Computed values

β-cobaltous sulfate / r2SCAN+U / size of the S NMR quadrupolar coupling C<sub>Q</sub>: 1.66 MHz / highest zero-field quadrupole resonance frequency of the S nuclei: 0.913 MHz
Mg4As3 (I-43d) / DFT (r2SCAN) / magnesium electric field gradient (V<sub>zz</sub>): 0.00 ×10²¹ V/m² / arsenic electric field gradient (V<sub>zz</sub>): 2.89 ×10²¹ V/m² / arsenic electric field gradient (EFG) asymmetry parameter: 0.00 / size of the As NMR quadrupolar coupling C<sub>Q</sub>: 21.7 MHz / highest zero-field quadrupole resonance frequency of the As nuclei: 10.9 MHz
orthorhombic sodium barium orthovanadate (NaBaVO<sub>4</sub>) (Cmcm, #63) / DFT (r2SCAN) / r2SCAN-calculated gap in the absence of spin-orbit effects: 3.80 eV
InTi4S8 (R-3m) / DFT (r2SCAN) / ε<sub>2</sub> at 3 eV excluding the intraband (Drude) term: 4.8 / ε<sub>2</sub> at 5 eV excluding the intraband (Drude) term: 8.9